Simulation summary

| Compound | Space group | Theory | Result |
|---|---|---|---|
| NiW2P3 | C2/m | r2SCAN meta-GGA | NN Ni–P separation 2.24 angstrom; NN W–P separation 2.41 angstrom |
| BaMo2P3O12 | R-3c | r²SCAN+U | NN P–O separation 1.53 angstrom; NN Mo–O separation 2.05 angstrom; NN Ba–O separation 2.76 angstrom |
| Ag3CrF7 | Cm | r²SCAN+U | NN Cr–F separation 1.89 angstrom; NN Ag–F separation 2.11 angstrom |
| CuNiSr2 | P63/mmc | r²SCAN+rVV10 | NN Ni–Cu separation 2.41 angstrom; NN Sr–Ni separation 3.12 angstrom |
| Ca2P2S6 | C2/m | r²SCAN+rVV10 | NN P–S separation 2.03 angstrom; NN Ca–S separation 2.83 angstrom |
| Zn4B6O13 | I-43m | r2SCAN meta-GGA | NN B–O separation 1.47 angstrom; NN Zn–O separation 1.96 angstrom |
| chromium diselenide | P63/mmc | r²SCAN+rVV10 | NN Cr–Se separation 2.47 angstrom |
| AgCuGa2O4 | P-6m2 | r2SCAN meta-GGA | NN Cu–O separation 1.85 angstrom; NN Ga–O separation 1.99 angstrom; NN Ag–O separation 2.10 angstrom |
| β-germanium diselenide | - | r²SCAN+rVV10 | NN Ge–Se separation 2.35 angstrom |
| InBa6N | C2/m | r²SCAN+rVV10 | NN Ba–N separation 2.70 angstrom; NN Ba–In separation 3.92 angstrom |
| ordered ReSe1.5S0.5 | P-1 | r²SCAN+rVV10 | NN Re–S separation 2.34 angstrom; NN Re–Se separation 2.42 angstrom |
| tennantite (Cu12As4S13) | - | r2SCAN meta-GGA | NN Cu–S separation 2.22 angstrom; NN As–S separation 2.28 angstrom |
| orthorhombic cobalt monophosphide | - | r2SCAN meta-GGA | NN Co–P separation 2.19 angstrom |
| Ba5Ta4O15 | P-3m1 | r2SCAN meta-GGA | NN Ta–O separation 1.85 angstrom; NN Ba–O separation 2.68 angstrom |
| GdBr2Cl | C2/m | r²SCAN+rVV10 | NN Gd–Cl separation 2.67 angstrom; NN Gd–Br separation 2.82 angstrom |
| Au3F8 | P21/c | r²SCAN+rVV10 | NN Au–F separation 1.91 angstrom |
| BaLa4Cu4FeO13 | P4/m | r2SCAN meta-GGA | NN Cu–O separation 1.87 angstrom; NN Fe–O separation 1.96 angstrom; NN La–O separation 2.47 angstrom; NN Ba–O separation 2.95 angstrom |
| lanthanum zirconate | Fd-3m | r2SCAN meta-GGA | NN Zr–O separation 2.11 angstrom; NN La–O separation 2.34 angstrom |
| CH6CdI3N3 | P21/c | r²SCAN+rVV10 | NN N–H separation 1.01 angstrom; NN C–N separation 1.33 angstrom; NN H–I separation 2.78 angstrom; NN Cd–I separation 2.99 angstrom |
| Nb2CuS4 | P3m1 | r²SCAN+rVV10 | NN Cu–S separation 2.18 angstrom; NN Nb–S separation 2.46 angstrom |
| D019 Fe3Ge | P63/mmc | r2SCAN meta-GGA | NN Fe–Fe separation 2.50 angstrom; NN Fe–Ge separation 2.59 angstrom |
| rock-salt neptunium monophosphide | - | r2SCAN meta-GGA | NN Np–P separation 2.88 angstrom |
| NbHf2C3 | P-3m1 | r2SCAN meta-GGA | NN Nb–C separation 2.26 angstrom; NN Hf–C separation 2.30 angstrom |
| ZrMnRh2 | P4/mmm | r2SCAN meta-GGA | NN Mn–Rh separation 2.74 angstrom; NN Zr–Rh separation 2.74 angstrom |
| PtNiCa2O6 | C2/m | r2SCAN meta-GGA | NN Ni–O separation 1.90 angstrom; NN Pt–O separation 2.01 angstrom; NN Ca–O separation 2.25 angstrom |
| wurtzite-stannite CZTS | - | r2SCAN meta-GGA | NN Cu–S separation 2.29 angstrom; NN Zn–S separation 2.34 angstrom; NN Sn–S separation 2.43 angstrom |
| Ti7Al2O15 | C2/m | r2SCAN meta-GGA | NN Al–O separation 1.74 angstrom; NN Ti–O separation 1.84 angstrom |
| Sr2YSbO6 | P21/c | r2SCAN meta-GGA | NN Sb–O separation 1.99 angstrom; NN Y–O separation 2.23 angstrom; NN Sr–O separation 2.53 angstrom |
| RbCl5 | Cm | r²SCAN+rVV10 | NN Cl–Cl separation 2.04 angstrom; NN Rb–Cl separation 3.24 angstrom |
| VTa9O25 | I-4 | r2SCAN meta-GGA | NN V–O separation 1.71 angstrom; NN Ta–O separation 1.83 angstrom |
| CaNi2O5 | Pmmn | r2SCAN meta-GGA | NN O–O separation 1.47 angstrom; NN Ni–O separation 1.80 angstrom; NN Ca–O separation 2.29 angstrom |
| Ba3IrC3N3 | P63/m | r2SCAN meta-GGA | NN C–N separation 1.23 angstrom; NN Ir–C separation 1.89 angstrom; NN Ba–N separation 2.75 angstrom |